First-principles data

Q: What does r²SCAN give for tetragonal intermetallic Ru2CrAl (space group P4/mmm, no. 123)?
A: The average volume per atom is 13.2 Å3/atom.

Task: estimate the r²SCAN+U+rVV10 result for monoclinic mercury nickel fluoride Hg2NiF8 (space group C2/m, no. 12).
Answer: average volume per atom 12.8 Å3/atom

Q: What does r²SCAN give for Na3Ce2MgS6 (space group C2/m)?
A: The average volume per atom is 22.8 Å3/atom.

Task: estimate the r²SCAN+U result for FeTaO4 (space group Cmm2).
Answer: average volume per atom 11.1 Å3/atom